NaBeP [P4/nmm], (100) surface, 7.5 Å film by N12-SX (remark: doubtful: it includes the strain energy of another functional's geometry) → E_surf 0.69 J/m²
VNb2S6 [#8] by rVV10 → net magnetization 0.27 μB per atom
RuU2C2(001) surface [#139], 12.3 Å slab by GGA-PBEsol → work function φ 3.25 eV
Al2Ga3N2Sb2P [#8] by LDA (remark: doubtful: it includes the strain energy of another functional's geometry) → E_f -0.35 eV atom⁻¹
SnNi2Ti2(100) surface [#136], 13.5 Å slab by LDA → density of states within about 0.2 eV of the Fermi energy 0.739 states/eV per atom
HfTeHI [#160], nanosheet, 2 layers thick by HSE06+BSE → exciton binding energy (lowest direct state) 0.350 eV
MoN (molybdenum mononitride) [#156], Co substitutional on Mo (CoMo), 1 out of 18 by GGA-PBEsol → density of states within about 0.4 eV of the Fermi energy 0.489 states/eV per atom
PbHg3Te4 [#221] by HSE → calculated energy band gap 0.00 eV
CuCo2Ta3 [#123] by r²SCAN → lattice parameter a 2.773 Å, lattice constant c 11.04 Å, calculated density 14.17 g cm⁻³, mean nearest-neighbour distance 2.665 Å, average distance from Ta to its 12 nearest neighbors 2.717 Å
BeAg2SnTe4 [I-42m], (100) surface, 9.1 Å film by SOGGA → electron affinity (EA) 4.31 eV
SnTiHf2S8 [#12], nanosheet, 1 ML by rVV10 → effective mass of electrons 0.39 m_0
Zr2Se [#194], S substitutional on Se (SSe), 1 out of 8 by r²SCAN → lattice parameter a 3.503 Å, lattice constant c 12.28 Å, average distance from the dopant site to its 6 nearest neighbors 2.713 Å, per-atom volume change ΔV/V0 -0.857 %
Ir2BiO6 [P-31m] by GGA-PBEsol (remark: not the ground state) → C13 109.3 GPa, C33 127.7 GPa, C44 74.24 GPa, highest spin magnetic moment among all atomic sites 0.467 μ_B, VRH Poisson's ratio 0.323, speed of sound (longitudinal, polycrystalline) 4.613 km/s
BaSiO3 (barium metasilicate) [#166] by r²SCAN → E_f -3.03 eV atom⁻¹; vs experimental value: BaSiO3 (P212121): formation enthalpy = -388.7 kcal/mol (298 K)
SnAuSb2 [#122], neutral Au-on-Sb antisite (AuSb), 32-site supercell by r²SCAN → density of states within about 0.4 eV of the Fermi energy 0.431 states/eV per atom
CeC3O6H3 [#160] by HSE → highest spin magnetic moment among all atomic sites 0.950 μ_B